Calculated properties

C5H8N2O [P-1, triclinic] was studied in r2SCAN+rVV10, where its EFG Vzz (O) equals -13.7 ×10²¹ V/m², its O quadrupolar asymmetry parameter ηQ equals 0.41, its abs(CQ) for O equals 8.48 MHz and its frequency of the uppermost O NQR line equals 2.47 MHz.
Within r2SCAN, Sr2EuTeO6 [P21/c] is found to have an EFG Vzz (Sr) of -5.04 ×10²¹ V/m², a Sr quadrupolar asymmetry parameter ηQ of 0.16, an abs(CQ) for Sr of 37.2 MHz, a frequency of the uppermost Sr NQR line of 6.19 MHz, an EFG Vzz (Eu) of -3.52 ×10²¹ V/m² and a Eu quadrupolar asymmetry parameter ηQ of 0.87.
Tm2Ni2In [Cmmm, orthorhombic] was studied in r2SCAN, where its EFG Vzz (Ni) equals 5.70 ×10²¹ V/m², its Ni quadrupolar asymmetry parameter ηQ equals 0.58, its abs(CQ) for Ni equals 22.3 MHz, its frequency of the uppermost Ni NQR line equals 11.8 MHz, its EFG Vzz (In) equals -13.9 ×10²¹ V/m² and its In quadrupolar asymmetry parameter ηQ equals 0.23.
Within r2SCAN, Sc4IrAl12 [Im-3m] is found to have an EFG Vzz (Sc) of 2.23 ×10²¹ V/m², a Sc quadrupolar asymmetry parameter ηQ of 0.00, an abs(CQ) for Sc of 11.9 MHz, a frequency of the uppermost Sc NQR line of 2.54 MHz and an EFG Vzz (Ir) of 0.00 ×10²¹ V/m².